We ran r²SCAN+U+rVV10 on K3MnBr5 (potassium manganese bromide) (I4/mcm, No. 140) and found that its mean electron effective mass is 2.00 electron masses. When the Mg-W-Fe compound MgWFe4 (F-43m, No. 216) is calculated with DFT-r2SCAN, the magnetisation is 1.16 T and the spin polarisation at Fermi level is 26 %.